Computed values

crystal; symmetry; theory; result
CsB3O3F2(OH)2; P21/c; r²SCAN; energy separation between the two highest valence bands 0.00 eV
Pt2NiAl; Cmmm; r²SCAN; V/N 13.6 Å3/atom
L12 LaPd3; -; r²SCAN; "reflectance at 450 nm 50 %; reflectance at 550 nm 52 %; reflectance at 633 nm 49 %; reflectance at 650 nm 48 %"
PuRhH4; Cmcm; r²SCAN; "Js 1.10 T; DOS spin polarization at EF 5 %"
Tl2Ti4O9; C2/m; r²SCAN shifted to the HSE06 gap; "refractive index at 589 nm for light polarized along b 2.28; refractive index at 589 nm for light polarized at 35° to a 2.32; index of refraction at 589 nm for light polarized 18° from the c-axis 2.39"
Ni2GaAl2; P-3m1; r²SCAN; "small-sphere absorption in water over the 400–700 nm range 16 μm²/μm³; small-sphere absorption in water over the 700–1350 nm range 7.3 μm²/μm³"
Mn2Ni2IrPtAl2; P-4m2; r²SCAN; "Bader partial charge averaged over Mn sites 0.83 e; Bader partial charge averaged over Ni sites -0.48 e; Bader partial charge averaged over Ir sites -2.50 e; Bader partial charge averaged over Pt sites -2.22 e; Bader partial charge averaged over Al sites 2.01 e"
RbNaInF5; C2/c; r²SCAN; "average atomic basin volume of rubidium from Bader analysis 27.1 Å^3; average atomic basin volume of sodium from Bader analysis 9.2 Å^3; average atomic basin volume of indium from Bader analysis 11.2 Å^3; average atomic basin volume of fluorine from Bader analysis 18.2 Å^3"
C10H12Br2O2; P-1; r²SCAN+rVV10; "shortest C–H distance 1.08 Å; shortest C–O distance 1.36 Å; closest C–C contact distance 1.39 Å; shortest C–Br distance 2.01 Å"
Ti5NbFe6; Immm; r²SCAN + spin-orbit coupling; "MAE density 0.024 MJ/m³; magnetic anisotropy energy (MAE) 0.0041 meV per magnetic atom; μ₀H_a 0.24 T; magnetic hardness parameter κ 0.70; theoretical (BH)_max 12 kJ/m³; magnetic polarization J (spin only) 0.25 T"
Zr2RuIn; P2/m; r²SCAN; ρλ product along the least favorable axis 23.3 ×10⁻¹⁶ Ω m²
Y3FeCo8; R-3m; r²SCAN; magnetic moment at the Fe site 2.69 μ_B
Zr4Ru2N; Fd-3m; r²SCAN; "average atomic basin volume of zirconium from Bader analysis 14.2 Å^3; average atomic basin volume of ruthenium from Bader analysis 24.5 Å^3; average atomic basin volume of nitrogen from Bader analysis 12.4 Å^3"
CaCr2O6; C2/m; r²SCAN+U; energy separation to the next valence band of the same spin 0.45 eV
CaFeO2; P-421m; GW (G0W0@r²SCAN); calculated energy gap 2.17 eV
KTlUCl6; P-31c; r²SCAN+U; "energy above the convex hull 19 meV/atom; ρ 3.62 g/cm3"
HfTi3Sb2; I4mm; r²SCAN; "elastic stiffness C11 152 GPa; elastic stiffness C12 97.4 GPa; elastic stiffness C13 105 GPa; elastic stiffness C33 198 GPa; elastic stiffness C44 22.8 GPa; elastic stiffness C66 109 GPa"
Rb4CaCd3F12; Im-3m; r²SCAN; formation energy per atom -2.96 eV/atom
As8Te9; R-3m; r²SCAN+rVV10; "As 4s electron count per atom (filled states) 1.9; mean energy of the filled arsenic 4s states measured from the Fermi level -11.13 eV; As 4p electron count per atom (filled states) 3.1; mean energy of the filled arsenic 4p states measured from the Fermi level -4.38 eV; Te 5s electron count per atom (filled states) 1.9; mean energy of the filled tellurium 5s states measured from the Fermi level -11.57 eV"
Cs2Ce(BO3)2; R-3m; HSE; calculated energy gap 3.08 eV
Rh4Pd5Ge4; I4/m; r²SCAN; V/N 14.7 Å3/atom
ZrCuP; P4/nmm; r²SCAN; "Fermi-level DOS projected onto Zr 4d orbitals (per eV per Zr atom) 0.44; Fermi-level DOS projected onto Cu 3d orbitals (per eV per Cu atom) 0.032; Fermi-level DOS projected onto P 3p orbitals (per eV per P atom) 0.044"
Y4Pt; I4/m; r²SCAN; "Bader partial charge averaged over Y sites 0.70 e; Bader partial charge averaged over Pt sites -2.82 e"
C12H12CoN4O4; C2/c; r²SCAN+rVV10; "shortest N–H distance 1.01 Å; shortest C–H distance 1.08 Å; shortest C–O distance 1.24 Å; shortest C–N distance 1.35 Å; shortest Co–O distance 2.08 Å"